Task: estimate the PBEsol result for Y3Co in Cmcm (at 6 GPa).
Answer: volume per atom 23 Å³ per atom

Q: What does HSE06+D3(BJ) give for Zr2SnS2Se4 in P3m1 (remark: doubtful: it includes the strain energy of another functional's geometry)?
A: The formation energy is -1.3 eV per atom.

Q: What does LDA give for ZnAl4As4S in R3m (under biaxial strain of -3.6% in the (0001) plane)?
A: The mh* (harmonic average over directions) is 0.298 m0.

Q: What does r2SCAN give for TlCaSbCl6 in P312?
A: The calculated lowest direct bandgap is 3.606 eV.